MACE-MPA-0 (machine-learned potential) predicts that Ti6Ga2S (Fm-3m) has a mean atomic volume of 17.0 Å^3/atom.
r2SCAN+rVV10 predicts that BaTeCl (C2/m) (remark: doubtful: it includes the strain energy of another functional's geometry) has a ΔHf of -2.18 eV per atom.
MACE-MPA-0 (machine-learned potential) gives URuB4 (Cmmm) (+2% axial strain in the [001] direction) an elastic strain energy of 4.505 meV atom⁻¹ and a σ_uniaxial (tensile > 0) of 7.582 GPa.
vdW-DF-C09 predicts that Co2CrGaO6 (R3) ((0001) in-plane biaxial strain of -1.6%) has a highest spin magnetic moment among all atomic sites of 2.403 μB.
PBEsol predicts that InAl2P3 (Imm2) (fixed InAl2As3 cell) has a Debye temperature from elastic wave velocities of 408.8 K.
r2SCAN gives BaLaTi2N5 (P4/mmm) a mean atomic volume of 14.3 Å^3/atom.
PBEsol predicts that Li2CdPbO4 (Imma) (ordering with Imma symmetry, 46% of pairs unlike) has an energy relative to the ordered P2/m structure of 8.148 meV atom⁻¹.
PBEsol predicts that MoNi3 (P63/mmc) has a ΔHf of -0.06 eV per atom.
rev-vdW-DF2 gives ordered AlSe0.5S0.5 (P-6m2) (remark: without LO-TO splitting) a highest phonon wavenumber at q = 0 (without LO–TO splitting) of 473 1/cm.
MACE-MPA-0 (machine-learned potential) predicts that Ru2RhAl4 (R-3m) has a GH of 65.51 GPa, a Young's modulus E in the Hill approximation of 173.2 GPa, an elastic stiffness coefficient c11 of 279.1 GPa, an elastic stiffness coefficient c12 of 106.3 GPa, an elastic stiffness coefficient c13 of 99.03 GPa and an elastic stiffness coefficient c33 of 292.4 GPa.
WC gives Ti7Ni (I4/mmm) a density of states N(E) averaged over approximately EF ± 0.2 eV of 1.725 states/eV per atom.
PBEsol predicts that Rh3Co (P63/mmc) has a lattice constant a of 5.298 angstrom, a cell parameter along the c axis of 4.255 angstrom, a density of 11.81 g/cm3 and an average nearest-neighbor distance ⟨dNN⟩ of 2.609 angstrom.